Simulation summary

Task: estimate the MS-PBEl result for Nb6CuAsP (P-6, hexagonal).
Answer: near-Fermi-level density of states (DOS, window half-width ≈ 0.4 eV) 0.757 states/eV per atom

Q: What does r2SCAN+rVV10 give for a Sr atom occupying a Cd lattice site in CdAs2 (I4122, tetragonal) (1/16 substitution)?
A: The computed widest DOS gap near the Fermi level EF is 0.685 eV and the computed energy gap between occupied and unoccupied states is 0.685 eV.
Measurements on undoped CdAs2 (I4122) find a band gap of 1.0 eV (298 K).

Q: What does LDA give for a (110) thin film of Zr2NbAg (~7 Å thick)?
A: The near-Fermi-level density of states (DOS, window half-width ≈ 0.2 eV) is 1.385 states/eV per atom.

Task: estimate the MACE-MPA-0 (machine-learned potential) result for the (11-20) surface of HgZn2S2Se (R3m) (9.8 Å film).
Answer: surface energy 0.1 J/m²

Task: estimate the PET-OMat-S (machine-learned potential) result for a Zn atom occupying a Ni lattice site (next to 4 Co, 4 Fe and 4 Ni) in MnFeCo2Ni4 (P4mm, tetragonal) (1/16 substitution).
Answer: substitution energy E_sub 0.0 eV

Task: estimate the vdW-DF-C09 result for MgTl2Cl4(110) (C2/m, monoclinic) (10.8 Å slab).
Answer: EA 2.4 eV

Task: estimate the r2SCAN result for a Pb atom occupying an In lattice site in tetragonal Rb2KInF6 (1/4 substitution).
Answer: net spin magnetization integrated over the cell 1 μB and maximum spin magnetic moment on a single atom 0.236 μB

Task: estimate the r2SCAN+D3(BJ)+SOC result for a neutral Cu monovacancy in MgCu2SbS4 (I-42m, tetragonal) (32-atom supercell, referenced to the pure elements) (remark: doubtful: it includes the strain energy of another functional's geometry).
Answer: E_form 0.5 eV

Q: What does HSE06 give for Zn substituting for Ga (next to 1 In, 1 S and 2 Se) in a sheet of In3GaSe3S (1 in 4)?
A: The lattice parameter along the a axis is 3.952 Å, the unit-cell edge length b is 13.67 Å, the z_max − z_min of the atomic positions is 5.435 Å, the average distance from the dopant site to its 4 nearest neighbors is 2.541 Å and the areal strain based on area per atom is 1.036 %.

Q: What does vdW-DF3-opt2 give for neutral antisite Ga on the As sublattice in Ga4NP2As (P3m1, trigonal) (32-atom supercell, referenced to the pure elements) (remark: doubtful: it includes the strain energy of another functional's geometry)?
A: The E_form is 1.1 eV.

Q: What does PBEsol give for Mo substituting for V in B-V2O5 (C2/c) (1 in 12) (remark: doubtful)?
A: The net spin magnetization integrated over the cell is 0.210 μB and the maximum spin magnetic moment on a single atom is 0.025 μB.

Q: What does PET-OMAD-S (machine-learned potential) give for InAlGa2P2Sb2 (P1, triclinic)?
A: The compression modulus is 60 GPa.

Task: estimate the PBEsol result for an As atom occupying a Ge lattice site (next to 1 Si and 3 Sn) in Sn7Ge2Si5 (R3m, rhombohedral) (1/6 substitution).
Answer: substitution energy E_sub 0.4 eV

Q: What does HSE03 give for Ca2PtAu(110) (P4/mmm, tetragonal) (9.9 Å slab) (remark: doubtful)?
A: The near-Fermi-level density of states (DOS, window half-width ≈ 0.2 eV) is 0.401 states/eV per atom.

Task: estimate the BEEF-vdW result for a (0001) thin film of TaNi3 (about 13 Å thick, with cobalt in place of the outermost nickel).
Answer: work function Φ 5.3 eV

Task: estimate the SOGGA result for a Sn atom occupying an Al lattice site (next to 4 N) in Al5N4As (Cm, monoclinic) (1/15 substitution).
Answer: substitution energy E_sub 3.9 eV

Q: What does HSE06+SOC give for CsTbS2 (R-3m, rhombohedral)?
A: The magnetic moment is 1.5 μ_B/atom.

Q: What does r2SCAN give for neutral antisite Zr on the Ti sublattice (site 2 of 2) in Ti2Zr2MoC5 (R3m, rhombohedral) (supercell size: 40 atoms)?
A: The near-Fermi-level density of states (DOS, window half-width ≈ 0.4 eV) is 0.228 states/eV per atom.

Q: What does WC give for Cs3RbPd2H8 (P-4)?
A: The conduction-band effective mass is 1.19 m₀.

Q: What does r2SCAN give for a Pb atom occupying a Ga lattice site in ZrNi4Ga (F-43m, cubic) (1/4 substitution)?
A: The substitution energy E_sub is 1.3 eV.

Q: What does N12 give for CaHgI2 (R-3m)?
A: The conduction-band effective mass is 1.03 m₀.

Task: estimate the LDA result for Ti2RhSi2(100) (P4/mbm, tetragonal) (12.2 Å slab).
Answer: near-Fermi-level density of states (DOS, window half-width ≈ 0.2 eV) 0.612 states/eV per atom

Q: What does optB88-vdW give for Cs2SeCl6(110) (Fm-3m, cubic) (7.3 Å slab)?
A: The valence band maximum below the vacuum level is 6.7 eV.

Q: What does r2SCAN+SOC give for HfTaSi2C4 (P3m1, trigonal)?
A: The near-Fermi-level density of states (DOS, window half-width ≈ 0.4 eV) is 0.242 states/eV per atom.